DFT results

C₁₅H₁₈NOP [P2₁] was studied in hybrid DFT (HSE06), where its calculated minimum direct band gap equals 4.13 eV and its calculated SOC-corrected band gap equals 4.06 eV.
HgGdCsTe₃ [Cmcm] was studied in hybrid DFT (HSE06), where its calculated minimum direct band gap equals 1.75 eV and its calculated SOC-corrected band gap equals 1.54 eV.
NiZn₂K₃F₉ [P3̄m1] was studied in hybrid DFT (HSE06), where its calculated minimum direct band gap equals 6.35 eV.
Na3Ga3GeO8 [R-3m] was studied in hybrid DFT (HSE06), where its calculated minimum direct band gap equals 5.29 eV and its calculated SOC-corrected band gap equals 5.19 eV.